When defect chalcopyrite HgIn2Te4 is calculated with the Wannier-Mott model (on r2SCAN's masses and permittivity) (remark: by the Wannier-Mott model), the computed Eb of the optical-gap exciton is 0.01 eV.
We ran r2SCAN meta-GGA on strontium magnesium arsenide (SrMg2As2) (space group #164) and found that its V/N is 25.0 Å³ per atom.
When rocksaline MgMoN2 is calculated with r2SCANh, the computed electronic band gap is 1.28 eV.
When CdInSbTe (space group #31) is calculated with HSE06+D3, the net spin moment is 0.00 μB per atom.